Simulation summary

crystal, system, method, remark, reaction energy per HF taken up by the bare film (negative if exothermic) [eV]
unsupported 8-cation-layer (101) slab cleaved from ferroelectric o-HfO₂ (Pca21), "c-axis polarization, 1 HF added to each side of the slab, in-plane cell area 36 Å²", one-shot HSE06 on r2SCAN+rVV10 orbitals and geometries, not checked against measurements; includes the effect of the field from its faces' net charge; the bare film is only metastable; it may have no barrier to the lower form; only metastable, -2.901